DFT results

| Crystal | Functional | Remark | Valence band step from the top layer to the bottom layer [eV] |
|---|---|---|---|
| WSTe/MoSeS vdW heterojunction | r²SCAN+rVV10 with HSE06 band edges | unreliable, as it has next to no gap; this method failed a lab check: barrier for holes | -1.43 |